DFT results

1. K4Mg2TiIrO6F6 [I4/mmm]: r2SCAN+rVV10 density 4.49 g/cm³, energy above competing phases 22 meV/atom, cohesive energy 4.89 eV/atom